DFT results

* adsorbate-free Co (0001) facet, Cl atom (bonded to 3 Co of the surface) of reacted AlMe2Cl (split into CH3Al (on Co), CH3 (on Co) and Cl (on Co)), surface coverage 1.19 nm⁻²: r²SCAN ΔSCF on r²SCAN+rVV10 geometries (remark: its lab check passed, but had no case like this; other products may be lower) Cl 2p3/2 XPS peak position on a Fermi-referenced binding-energy scale calibrated with one measured line 198.72 eV
* monoclinic (P21/c) ZrO2 with La on 6.25% of the cation sites, compensating vacancies on 1.56% of the O sites and uncompensated vacancies on 1.56% of the O sites, stress-free, one quasi-random Zr30La2O62 cell: DFT-LDA (remark: not checked against measurements) shortest pseudocubic lattice parameter 5.095 angstrom, middle pseudocubic lattice parameter 5.210 angstrom, maximum pseudocubic lattice parameter 5.246 angstrom
* a regular Si-N bond near the interface of Si3N4 on Si(001), 0.5 Å into the Si from interface 1, total charge 0, reaction: Si-N + H2O → Si-OH + H-N: r2SCAN meta-GGA (remark: one path at one site in one model; the start is hardly a minimum; not checked against measurements) initial-state energy relative to the isolated neutral site and gas-phase H2O 0.67 eV
* cleavage of the Si–C bond in Si(OH)3-CH(SiH3)2 (model cluster for SiC or SiCO) by aqueous F⁻, with 3 extra explicit water molecules and 1 M etchant, via an associative route: ωB97M-V/C-PCM//B3LYP-D4 (remark: this method missed its lab check; the change with temperature is unreliable) log10(k_Eyring/s⁻¹) per bond at 80 °C with 1 mol/L etchant -3.1
* amorphous In-Ga-Zn-O (In:Ga:Zn = 3:1:1), O atom (bonded to 2 In and 2 Zn; to 2 In and 1 Zn without the defect; 3.42 Å from the defect) at interstitial H (charge -1; as a hydroxyl; nearest metals Zn at 2.5 Å, Ga at 2.5 Å, Zn at 2.5 Å, In at 2.6 Å and In at 2.8 Å): r2SCAN meta-GGA (remark: not checked against measurements; a learned potential made the glass; it may ionize in a larger cell; metals trap two of the electrons, and in HSE06 such forms are almost never as stable as charge +1; includes a lasting rearrangement of the glass; without the cell's charged background, about 0.2 eV higher per unit of positive charge; with the core hole its sign may differ) initial-state O 1s core-level shift (CLS) from the mean O binding energy in the defect-free film -0.60 eV, initial-state O 1s core-level binding energy shift relative to the same atom in the defect-free structure -0.42 eV
* zinc blende AlN with Zn on 16.7% of the cation sites and Ta on 8.33% of the cation sites, stress-free, one quasi-random Al36Zn8Ta4N48 cell: DFT-LDA (remark: not checked against measurements) ΔE vs. wurtzite (B4) 84.1 meV per formula unit
* ferroelectric orthorhombic hafnium(IV) oxide, migration of the Zr interstitial, path: the lowest for long-range travel along one line, charge +4: DFT (PBEsol) (remark: depends on the cell's size; a rival form or path lies close; not checked against measurements) activation volume for migration (positive when the barrier increases with pressure) -0.9 Å^3, slope of migration energy vs. tensile biaxial strain in the (001) plane -15 meV/%, strain coefficient of the migration energy under uniaxial tension along [100] -50 meV/%
* the reaction SiClN(C(CH3)(NCH3))(CH3)* → SiN(C(CH3)(NCH3))(CH3)* + Cl* on Co/Si-terminated CoSi(100): RPBE//rev-vdW-DF2 (remark: not checked against measurements) reaction energy with each species adsorbed separately 0.35 eV
* amorphous SiO2 with 4.1 OH per nm², O atom (in H3OSi; bonded to H and Si; accepting an H bond from O, donating an H bond to O) of the adsorbed product of the step O-SiH2I* + H2O → O-SiH2(OH)* + HI (earlier: SiH2I2 binds at O-H and loses I as HI), coverage 0.69 per nm²: r²SCAN ΔSCF on r²SCAN+rVV10 geometries (remark: its lab check passed, but had no case like this; one small patch, and a learned potential made the glass; the surface is metastable, as it has a lower form; the product may have lower forms) O 1s binding energy (referenced to the vacuum level of the adsorbate-free surface, calibrated to one measured line) 538.38 eV, ΔBE(O 1s) vs. the substrate peak 0.17 eV, ΔBE_initial(O 1s) vs. substrate peak -0.23 eV, core-hole screening contribution to the O 1s BE shift relative to the substrate signal 0.40 eV
* am-InGaZnO4, Ga atom (bonded to 5 O; 3.51 Å from the defect) at an O vacancy holding two H (charge 0; as two H on metals; the missing O was bonded to 3 In and 1 Zn; nearest metals In at 2.1 Å, In at 2.3 Å, Zn at 2.3 Å, In at 2.4 Å and Zn at 2.9 Å): r2SCAN meta-GGA (remark: such values missed their lab check; a learned potential made the glass; includes a lasting rearrangement of the glass) gallium-71 quadrupolar coupling C_Q -19.2 MHz, quadrupole asymmetry parameter η 0.27
* 4H-SiC [P63mc], interstitial Ti, 4H polytype, charge +3, spin 1/2, about Cs symmetry, nucleus: Si with 4 C at 1.77 to 2.13 Å and 1 Ti at 2.23 Å, 2.23 Å from the atom with the most spin: HSE06 hybrid DFT (remark: the isotropic part lacks core polarization) smallest-magnitude principal value of the ²⁹Si hyperfine tensor -1.95 MHz, median-magnitude eigenvalue of A(²⁹Si) 10.6 MHz, ²⁹Si A-tensor eigenvalue of greatest magnitude 10.6 MHz
* gaseous C2H5Br, name: bromoethane: PBE0-D3(BJ)//ωB97X-D3(BJ) (remark: not checked against measurements) electron affinity (adiabatic, anion in loosely held pieces) 0.52 eV, vertical electron detachment energy of the weakly bound anionic fragment complex 3.44 eV